First-principles data

pre-addition complex of MoO<sub>2</sub>I<sub>2</sub> with NH<sub>3</sub> en route to Mo(NH<sub>2</sub>O)(OH)I<sub>2</sub> in the gas phase, total electron spin 0 by PBE0-D3(BJ)//ωB97X-D3(BJ) (remark: not checked against measurements) -> enthalpy at 298 K relative to the separated reactants -60.9 kJ/mol
one additional O atom incorporated in an amorphous Ti<sub>42</sub>Si<sub>8</sub>N<sub>50</sub> matrix, no ZPVE, mean of per-cell values by r²SCAN (remark: not checked against measurements; a learned potential made the glass) -> solution energy at the most stable site (per atom, from triplet O2 gas) -4.76 eV
isolated slab with 6 metal-atom layers built from bulk P21/c ZrO<sub>2</sub> in the (001) orientation, clean slab by one-shot HSE06 on r2SCAN+rVV10 orbitals and geometries (remark: this method missed its lab check; the k-mesh can miss a band edge) -> ionisation energy (from the bulk band edge, mean of both faces) 8.35 eV
splitting of Si(OH)<sub>2</sub>F-OSi(OH)<sub>3</sub> (model cluster for SiO<sub>2</sub>) at its Si–O bond by the HF<sub>2</sub>⁻ anion together with the NH<sub>4</sub>⁺ cation in aqueous medium, 3 extra explicit H2O, [preassociated etchant] = 1 M, associative alternative to the lowest-energy path found by r2SCAN-D4/SMD//B3LYP-D4 (remark: this method missed its lab check) -> Gibbs energy barrier at 25 °C (largest rise from the reactants or any minimum reached first) 41.1 kJ/mol
W2OsB2 in Pnnm, r2SCAN structure, axes c < a < b by GGA-PBEsol -> product ρλ of resistivity and mean free path (constant mean free path, along a) 20.6 ×10⁻¹⁶ Ω m², product ρλ of resistivity and mean free path (constant mean free path, along b) 14.5 ×10⁻¹⁶ Ω m², product ρλ of resistivity and mean free path (constant mean free path, along c) 10.4 ×10⁻¹⁶ Ω m², product ρλ of resistivity and mean free path (constant mean free path, from the conductivity's mean over directions) 14.0 ×10⁻¹⁶ Ω m²
polar Pca2₁ ZrO<sub>2</sub> containing Mn on 3.12% of cation sites together with compensating O-site vacancies on 1.56% of O sites, fully relaxed Zr<sub>31</sub>MnO<sub>63</sub> supercell, one special quasi-random structure by HSE06 on r2SCAN+rVV10 geometries (remark: not checked against measurements) -> computed band gap (counting any defect levels) 3.55 eV
the gas-phase dissociative electron attachment e⁻ + IrCl(CO) → Ir(CO) + Cl⁻ by B2GP-PLYP-D3(BJ)//ωB97X-D3(BJ) (remark: not checked against measurements) -> thermochemical threshold energy at 0 K -0.25 eV
Hf(OEt)4 adsorbed on β-Si3N4(0001) with 6.0 NH2 and 6.0 NH per nm², coverage 0.67 per nm², intact by rev-vdW-DF2//r2SCAN+rVV10 (remark: not checked against measurements; counts from the monomer, though the vapour can be largely dimers) -> adsorption energy (negative if bound) -1.16 eV
native cobalt oxide, modelled as wurtzite CoO(0001) with 5.7 bridging OH/nm², MoO2Cl2 adsorbed, surface cell area 1.40 nm², p = 10 Pa by transition-state theory on rev-vdW-DF2//r2SCAN+rVV10 (remark: not checked against measurements; includes a rearrangement of the surface; this method nearly closes the oxide's gap) -> log10 of the equilibrium fractional coverage by the intact molecule, ignoring reactions (250 °C) 0.0
the reaction Mo(PhEt)* → Mo(cyclo[C(CHCH3)CHCHCHCHCH])* + H* on Mo(111), PhEt: ethylbenzene by r2SCAN+rVV10//rev-vdW-DF2 (remark: the same calculation in rev-vdW-DF2 missed its lab check) -> activation barrier from the adsorbed reactant 0.45 eV
gas-phase bond fission of B<sub>2</sub>Cl<sub>4</sub> yielding BCl<sub>2</sub>BCl + Cl, parent molecule: diboron tetrachloride by CCSD(T)//ωB97X-D3(BJ) (remark: not checked against measurements) -> bond dissociation energy at 0 K 4.76 eV
gas-phase reaction Zr(hmds)(OMe)3 → Zr(OMe)3 + hmds, hmds: bis(trimethylsilyl)amido by a collision-limit estimate on ωB97M-V//PBE0-D3(BJ) (remark: not checked against measurements) -> log10 of an upper bound on the high-pressure rate constant in s⁻¹ (200 °C) -28.2, log10 of an upper bound on the high-pressure rate constant in s⁻¹ (300 °C) -19.5, log10 of an upper bound on the high-pressure rate constant in s⁻¹ (400 °C) -13.4
InGaZnO<sub>4</sub> (amorphous, low density, 4.75 g/cm³), O atom (bonded to 1 In, 1 Ga and 1 Zn; 2.70 Å from the defect) at an O vacancy holding one H (charge +1; as H on metal; the missing O was bonded to 1 In, 1 Ga and 1 Zn; nearest metals In at 2.0 Å, Zn at 2.0 Å, Ga at 3.4 Å, In at 3.6 Å and Zn at 4.1 Å) by HSE06 on r2SCAN geometries (remark: such values missed their lab check; a learned potential made the glass) -> quadrupole coupling C_Q of ¹⁷O 5.30 MHz
single Ca atom on a freestanding h-BN monolayer with a tetravacancy made by removing one nitrogen atom and its three nearest neighbours by r2SCAN+rVV10 (remark: this method missed its lab check) -> binding energy (at its deepest site, against the free atom, positive if bound) 9.39 eV, energy relative to bulk Ca (at its deepest site) -7.15 eV, energy relative to an adatom on the pristine sheet (at its deepest site) -9.19 eV
gas-phase dissociative ionization e⁻ + BMeF2 → BF2 + CH3⁺ + 2 e⁻ by B2GP-PLYP-D3(BJ)//ωB97X-D3(BJ) (remark: not checked against measurements) -> thermochemical threshold energy at 0 K 14.36 eV
Zn-Zr co-doped wurtzite GaN with 16.7% Zn and 16.7% Zr on the cation sites, zero stress, one Ga<sub>32</sub>Zn<sub>8</sub>Zr<sub>8</sub>N<sub>48</sub> special quasirandom structure (SQS), single-domain by HSE (remark: the same calculation in r2SCAN+rVV10 missed its lab check) -> piezoelectric constant d33 9.4 pm/V, piezoelectric constant d31 -3.6 pm/V, piezoelectric constant d15 -3.2 pm/V, piezoelectric constant d33,f of a clamped film (along c) 6.38 pm/V